Computed values

| compound | case | method | adsorbate net charge from Bader analysis [e] | adsorption-induced change in vacuum level, ΔE_vac [eV] |
|---|---|---|---|---|
| Co2(CO)8 on α-cristobalite SiO2(101) with 4.9 single silanols per nm² | 0.61 intact molecules per nm² | r²SCAN+rVV10 | -0.02 | -0.21 |